We ran r2SCAN on a metal with a share of the trapped electrons at an O vacancy (charge 0) in In-Ga-Zn oxide (amorphous, 2:1:3 metal atomic ratio) (remark: such values missed their lab check, which had only other elements; a learned potential made the glass; some sites may ionize in a larger cell; some sites include a lasting rearrangement of the glass) and found that its 24-site mean of the magnitude of C_Q = eQV_zz/h for In-115 where the atom in question is In is 239 MHz, its ¹¹⁵In nuclear quadrupole coupling constant C_Q (absolute value, minimum over 24 indium sites) is 74 MHz, its ¹¹⁵In nuclear quadrupole coupling constant C_Q (absolute value, maximum over 24 indium sites) is 446 MHz, its 1σ spread in the magnitude of C_Q(¹¹⁵In) across 24 In sites is 94 MHz, its mean absolute ¹¹⁵In NQCC (C_Q) for the 4 sites with 3 O in the first coordination shell is 315 MHz and its mean absolute ¹¹⁵In NQCC (C_Q) for the 15 sites with 4 O in the first coordination shell is 226 MHz.
We ran optB88-vdW//rev-vdW-DF2 on the reaction MoH2Cp2* → MoHCp2* + H* on Mo/N-terminated β-Mo2N(001) (remark: the same calculation in rev-vdW-DF2 missed its lab check; an adsorbate's ring lies on the surface, and has nearly left its metal; it probably has a faster way to split) and found that its intrinsic activation energy of the surface step, from the adsorbed reactant is 0.46 eV.
When an O atom (bonded to 1 In, 1 Ga and 2 Zn; 3.00 Å from the defect) at an O vacancy holding one H (charge -1; as H on metal; the missing O was bonded to 3 In and 1 Zn; nearest metals In at 1.6 Å, In at 2.0 Å, Zn at 2.1 Å, In at 2.7 Å and In at 3.4 Å) in In-Ga-Zn oxide (amorphous, 5:1:3 metal atomic ratio) is calculated with r2SCAN (remark: such values missed their lab check; a learned potential made the glass; it may ionize in a larger cell; metals trap two of the electrons, and in HSE06 such forms are almost never as stable as charge +1), the ¹⁷O QCC (C_Q) is -2.44 MHz and the asymmetry η_Q of the quadrupole coupling tensor is 0.65.
We ran PBEsol on HSE06 geometries on the molybdenum-nitrogen pair (Mo_In–N_O) in bixbyite In₂O₃ (Ia3̄) (charge +1, spin 1/2, on the In site with 6 O at a mean 2.19 Å, about C1 symmetry, nucleus: N with 1 Mo at 1.76 Å and 3 In at 2.25 to 2.46 Å, part of the defect, 1.76 Å from the atom with the most spin) (remark: not a gapped ground state in this method) and found that its isotropic hyperfine parameter A_iso of ¹⁴N is -1.21 MHz, its ¹⁴N anisotropic hyperfine constant b (A∥ = a + 2b) is 1.20 MHz, its ¹⁴N nuclear quadrupole coupling constant is -1.66 MHz and its atomic spin population (Voronoi partitioning) is -0.027 electrons.
We ran r2SCAN on antisite oxygen on the nitrogen sublattice in Si₂N₂O (Cmc2₁) (spin state with total moment 0 μB for defect charge -1 and 1 μB for defect charge -2, metastable form of the defect at charge -1) (remark: one charge is never the lowest (negative U); such energies were too low in their lab check) and found that its vertical photoionization energy for electron emission from charge state -2 is 2.17 eV and its vertical emission energy for radiative hole capture at charge state -2 is 3.46 eV.
When the carbon-yttrium pair (C_O–Y_Zr) in baddeleyite (ZrO₂) (charge -1, at a 4-fold site of O, C1 symmetry, local vibrational mode: the only one, an asymmetric Zr-C-Zr stretch) is calculated with HSE06 at r2SCAN's lattice (remark: its lab check passed, but had no case like this; may lie within the host's longitudinal optical band), the harmonic vibrational frequency is 838 1/cm.
When the reaction N-SiH2(NHtBu)* + H → N-SiH2* + tBuNH2 (ligand's removal by a hydrogen atom; following N-H* + SiH2(NHtBu)2 → N-SiH2(NHtBu)* + tBuNH2; the grafted Si is bonded to one NH of the surface) on β-Si3N4(0001) with 6.0 NH2 and 6.0 NH per nm² (1.50 nm² cell) is calculated with r2SCAN+rVV10 (remark: the saddle covers only part of the step), the μ_z(TS) − μ_z(initial surface) per cell with z pointing out of the surface is -0.58 e Å.
When an O atom (bonded to 2 In and 1 Ga at 1.89 to 2.04 Å) in amorphous InGaO_x (In/Ga = 2/1) (defect-free, melt-quenched sample 6) is calculated with r2SCAN with semicore states (remark: such values missed their lab check; a learned potential made the glass), the ¹⁷O QCC (C_Q) is 5.66 MHz.
When the reaction Y-O + NH3 → Y-NH2 + H-O of one molecule with one Y-O bond in amorphous Y2O3 (at one 2.16 Å bond picked as typical, with the attacked Y bonded to 6 O, and the leaving O to 4 Y at angles of 87°, 100° and 105° to the bond, in the product) is calculated with r2SCAN+rVV10 (remark: a learned potential made the glass; other bonds change too; the attacked bond doesn't fully break), the attacked-Y Bader charge is 2.20 e, the Bader charge q(O) of the leaving atom is -1.40 e, the QTAIM charge of the molecule's N atom is -1.58 e and the q_Bader(transferred H) is 0.59 e.
We ran r2SCAN on beryllium replacing aluminum in V₂AlC (P6₃/mmc) (remark: not checked against measurements) and found that its solution energy of Be relative to bulk Be and bulk Al is 1.03 eV.
We ran LDA on CaTiO₃ (perovskite, 8 f.u.) with 1 Bi-for-Ca and 1 Li-for-Ca substitutions (configuration: lowest-energy found, stress: none, space group: Pm, axes: pseudocubic (a ≤ b ≤ c)) (remark: not checked against measurements) and found that its unit cell parameter a is 3.762 Å, its cell parameter along the b axis is 3.763 Å, its unit-cell dimension c is 3.794 Å and its unit-cell volume per formula unit (V/Z) is 53.69 Å3.
We ran r2SCAN+rVV10 on a short-circuited TiN(111)/HfO₂(001)/TiN(111) capacitor with a polar Pca2_1 film and Ti-terminated electrodes (8 cation planes thick, rock-salt TiN strained to fit the film, abrupt single-domain model, polarization counted from cubic fluorite, polarized from bottom to top, with one O moved from the film's outermost layer into the electrode at the top interface, one per 79 Å², neutral cell) (remark: this method missed its lab check; an electrode reconstructed; the defect may be spread over several sites) and found that its film-to-electrode O transfer energy ΔE is 0.11 eV.